Calculated properties

interstitial C near the interface between nitrided SiO2 and the (11-20) face of 4H-SiC, in 4H-SiC at 0.9 Å from interface 2, charge-dependent bonding: 1 C + 2 Si (+2), 4 Si (-2)
functional: HISS
remark: one site in one model; the defect moves or rebonds away from this site; not converged with the cell's size; the same calculation in HSE06 missed its lab check
defect level (0/-2) above EV of 4H-SiC: 2.65 eV